Simulation summary

At the r2SCAN+rVV10 level, AgHg2GaSe4 (space group I-42m) shows a volume per atom of 26.7 A^3/atom.
According to PBE, BePrB (space group P6$_{3}$/mmc, #194) has a compression modulus of 92 GPa.
According to r2SCAN+rVV10, Cu$_{2}$YNaO$_{4}$ (space group P4/mmm, #123) has a formation energy of -1.94 eV atom⁻¹.
According to r2SCAN+rVV10, VNICl$_{3}$ (space group P-1, #2) has a volume per atom of 25.7 A^3/atom.
At the r2SCAN+U level, VMgSi$_{2}$O$_{6}$ (space group R3, #146) shows a shear elastic modulus of 130 GPa and an elastic modulus (E) of 326 GPa.
At the r2SCAN+rVV10 level, BaY2F8 (space group C2/m) shows a magnetic moment of 0.00 μ_B/atom.
According to r2SCAN, TaMnCu$_{2}$O$_{6}$ (space group C2/m, #12) has a formation energy of -1.83 eV atom⁻¹.
At the r2SCAN+U level, Ba4CuFe3O12 (space group Im-3m) shows a formation energy of -2.00 eV atom⁻¹.
At the PBEsol+DMFT at 300 K, paramagnetic level, MgMnVTe3 (space group P-6c2) (double counting: following, kelvin: 300) shows a DMFT gap in the paramagnetic phase of 0.6 eV, a largest long-lived local moment along one axis in paramagnetic DMFT of 4.8 Bohr magnetons and a maximum instantaneous local moment along a single axis (DMFT) of 4.78 Bohr magnetons.
At the r2SCAN level, MgBiF$_{7}$ (space group Imma, #74) shows a formation energy of -2.58 eV atom⁻¹.
According to r2SCAN, Eu$_{3}$As$_{2}$O$_{8}$ (space group R-3m, #166) (remark: the magnetic order is undecided) has a magnetic moment of 1.62 μ_B/atom.
At the PBEsol level, YScPd (space group Pnma) shows a formation energy of -0.65 eV atom⁻¹.